DFT results

crystal, symmetry, method, remark, ΔH_f [eV/atom]
Ni2InGe, #225, DFT-PBEsol, -, -0.10
Y2Sc2InN5, #160, DFT-r2SCAN, doubtful: it includes the strain energy of another functional's geometry, -1.64
InGa2Al2Sb5, Cm, PET-OMAD-S (machine-learned potential), -, -0.11
CdMnSSe, #8, SevenNet-l3i5 (machine-learned potential), doubtful, -0.56
NaAsSTe, #25, PET-OMAD-S (machine-learned potential), -, -0.29
Ag9In2Bi, #10, DFT-r2SCAN, -, 0.01
W3MoSe4Te4, Cm, PBE+D3(BJ), -, -0.34
VCr2Sn, Fm-3m, DFT (LDA), doubtful, 0.15
Pb2SnTiO6, #99, MACE-MPA-0 (machine-learned potential), -, -1.99
Cu4GaTaO8, #119, DFT-PBEsol, -, -1.25
MoAl5, #182, LAK, -, -0.28
ZrSi3C4, #25, rev-vdW-DF2, -, 0.55
Ti3VWC5, #160, SCAN, doubtful: it includes the strain energy of another functional's geometry, -0.72
Pb2TiNbO6, #25, rev-vdW-DF2, -, -2.39
T-La2CuO4, I4/mmm, DFT-r2SCAN, doubtful: it includes the strain energy of another functional's geometry, -2.89
CuAu-ordered InGaSb2, -, DFT-PBE, -, -0.13